Calculated properties

1. ordered Sn0.25Ge0.125Si0.625 (Amm2): r²SCAN+rVV10 (remark: doubtful: it includes the strain energy of another functional's geometry) energy of mixing ΔE_mix (reference states: Ge3Si5 and Sn3Si5, both in space group Amm2) -16.18 meV per atom
2. ordered Sn0.125Ge0.25Si0.625 (Amm2): hybrid DFT (HSE06) (remark: doubtful: it includes the strain energy of another functional's geometry) energy of mixing ΔE_mix (reference states: Ge3Si5 and Sn3Si5, both in space group Amm2) 13.56 meV per atom